First-principles data

tetragonal Pd15PtZn4 in P4/mmm by DFT (r2SCAN) → ΔHf -0.26 eV/atom
orthorhombic C13H8Br2O in Ccc2 by r2SCAN+rVV10 → ΔHf -0.03 eV/atom
trigonal F9K3Mg2Na in P-3m1 by DFT (r2SCAN) → ΔHf -3.15 eV/atom
HgAlCl5 in P-1 by r2SCAN+rVV10 → ΔHf -1.37 eV/atom